First-principles data

* monoclinic SnN2S2 (space group C2/m, #12): r2SCAN+rVV10 Bader partial charge averaged over Sn sites 1.70 e, Bader partial charge averaged over N sites -0.01 e, Bader partial charge averaged over S sites -0.84 e
* tetragonal Nb5Cr4Fe (space group P4/mmm, #123): r2SCAN meta-GGA mean imaginary dielectric constant ε₂ due to interband transitions at wavelengths of 800 to 2500 nm 33
* tetragonal LaScSi (space group I4/mmm, #139): r2SCAN meta-GGA magnetic moment on the lanthanum atom 0.25 Bohr magnetons, magnetic moment on the scandium atom 0.22 Bohr magnetons, magnetic moment on the silicon atom -0.05 Bohr magnetons
* LiFeBO3 (space group P1): r2SCAN+U average Bader volume of Li 3.0 Å^3, average Bader volume of Fe 10.7 Å^3, average Bader volume of B 1.5 Å^3, average Bader volume of O 14.5 Å^3
* NbCuZnIn (space group Pmmm): r2SCAN meta-GGA abs(C_Q) for Cu 21.7 MHz, highest Cu NQR frequency 10.9 MHz, V_zz(Zn) 6.25 ×10²¹ V/m², Zn-site field-gradient asymmetry parameter 0.33, abs(C_Q) for Zn 18.5 MHz, highest Zn NQR frequency 5.42 MHz
* tetragonal CaLa4Se5 (space group I4/m, #87): r2SCAN+rVV10 bulk modulus B 71 GPa
* monoclinic C13H16N2O9 (space group P21, #4): r2SCAN+rVV10 theoretical electronic band gap 3.87 eV
* cubic Ba2CePtO6 (space group Fm-3m, #225): r2SCAN shifted to the HSE06 gap photon energy hν at the 10 per micron onset of direct absorption 3.51 eV, direct absorption coefficient at 589 nm 0.00 per μm, ideal solar cell efficiency for a 0.5 μm thick absorber with direct absorption only 1.9 %
* Sc2ZrRu3 (space group P-3m1): r2SCAN meta-GGA volume per atom 16.6 Å³ per atom
* orthorhombic GaSnI2Cl (space group Cmcm, #63): r2SCAN+rVV10 abs(C_Q) for Cl 8.47 MHz, highest Cl NQR frequency 4.36 MHz
* monoclinic K3YSb2Te6 (space group C2/m, #12): r2SCAN+rVV10 tellurium 5s occupation number per atom 1.8, occupied Te 5s band center relative to the valence band maximum -10.35 eV, tellurium 5p occupation number per atom 4.7, occupied Te 5p band center relative to the valence band maximum -1.74 eV
* tetragonal Fe5ZnGa2 (space group I4/mmm, #139): r2SCAN meta-GGA relative change in magnetic moment per unit volumetric strain, (dM/M)/(dV/V) 0.78, bulk modulus (K) 143 GPa
* tetragonal TaV4Fe5 (space group P4/mmm, #123): r2SCAN meta-GGA magnetization 0.42 T, spin polarisation P(E_F) 27 %
* ludwigite Ni5SnO4(BO3)2: HSE06 hybrid DFT theoretical SOC-corrected band gap 4.33 eV
* monoclinic MoMn2P12 (space group C2/c, #15): HSE06 hybrid DFT theoretical smallest direct band-gap energy E_g,dir 1.15 eV, theoretical SOC-corrected band gap 0.75 eV
* monoclinic KPb4O8 (space group Cm, #8): r2SCAN meta-GGA minimum lead–oxygen bond distance d_min 2.15 Å, minimum potassium–oxygen bond distance d_min 2.96 Å
* Li2Si (space group R-3m): r2SCAN meta-GGA Bader partial charge averaged over Li sites 0.85 e, Bader partial charge averaged over Si sites -1.71 e
* hexagonal LiCaBi (space group P-62m, #189): r2SCAN+rVV10 shifted to the HSE06 gap ordinary-ray index of refraction at a wavelength of 589 nm 4.41, refractive index n_c at 589 nm 3.96
* cubic PrPd3S4 (space group Pm-3n, #223): r2SCAN meta-GGA Im ε_inter at ħω = 3 eV 9.1, Im ε_inter at ħω = 5 eV 8.5
* monoclinic Sr3Pa2MgP6 (space group C2/m, #12): r2SCAN+rVV10 average Bader volume of Sr 19.1 Å^3, average Bader volume of Pa 20.3 Å^3, average Bader volume of Mg 6.8 Å^3, average Bader volume of P 32.9 Å^3
* tetragonal Ca2AgZn4Ge3 (space group P-4m2, #115): r2SCAN meta-GGA plasma frequency 4.37 eV, root mean square (RMS) electron velocity on the Fermi surface 7.66 ×10⁵ m/s, ρ_0λ product 21.1 ×10⁻¹⁶ Ω m², lowest Drude plasma frequency 2.77 eV, maximum plasma frequency 4.98 eV, figure of merit ρλ along the optimal transport axis 16.5 ×10⁻¹⁶ Ω m²
* rhombohedral La3Ni7Al2 (space group R-3m, #166): r2SCAN meta-GGA second-order elastic constant C11 156 GPa, second-order elastic constant C12 69.8 GPa, second-order elastic constant C13 89.0 GPa, second-order elastic constant C33 177 GPa, second-order elastic constant C44 41.2 GPa, second-order elastic constant C14 11.9 GPa
* BaLaPd2Zn2 (space group P-3m1): r2SCAN meta-GGA V_zz(Zn) 7.42 ×10²¹ V/m², Zn-site field-gradient asymmetry parameter 0.00, abs(C_Q) for Zn 21.9 MHz, highest Zn NQR frequency 6.56 MHz
* Na3ScU2N6 (space group C2/m): r2SCAN meta-GGA DOS effective mass m_d* of the conduction band 8.6 m_e, effective DOS N_c (T = 300 K) 6.4e+20 per cm³, splitting between the lowest and second-lowest conduction bands 0.34 eV, hole mass 1.5 m_e, valence band DOS mass 3.5 m_e, valence-band effective DOS at 300 K 1.6e+20 per cm³
* monoclinic Pt9SnSb2 (space group P2/m, #10): r2SCAN meta-GGA Re ε_r at 633 nm wavelength 19, imaginary part of the dielectric constant at a wavelength of 633 nm 35
* Sc3Ru3Ge2Si (space group P-62m): r2SCAN meta-GGA V_zz(Si) -0.39 ×10²¹ V/m², Si-site field-gradient asymmetry parameter 0.00
* cubic Dy4PdGa12 (space group Im-3m, #229): r2SCAN meta-GGA Im ε_inter at ħω = 3 eV 17, Im ε_inter at ħω = 5 eV 7.7
* CrAsS3 (space group Pnma): r2SCAN+rVV10 E_hull 2 meV per atom, cohesive energy (E_coh) 3.82 eV/atom, ρ 3.81 g/cc
* monoclinic Sc3Cu4Ga2 (space group C2/m, #12): r2SCAN meta-GGA second-order elastic constant C44 56.9 GPa, second-order elastic constant C55 53.5 GPa, second-order elastic constant C66 54.1 GPa, second-order elastic constant C15 -20.1 GPa, second-order elastic constant C25 -13.3 GPa, second-order elastic constant C35 -16.5 GPa
* hexagonal YAu4Bi (space group P6/mmm, #191): r2SCAN meta-GGA density of states at the Fermi energy including spin-orbit interaction 0.42 per eV per atom
* Nb2Cu (space group P4/nmm): r2SCAN meta-GGA CIE 1976 lightness 81, a* value 3, b* value -1, metric chroma C*_ab 3
* tetragonal Li4CaN2 (space group I41/amd, #141): r2SCAN meta-GGA minimum lithium–nitrogen bond distance d_min 1.87 Å, minimum calcium–nitrogen bond distance d_min 2.49 Å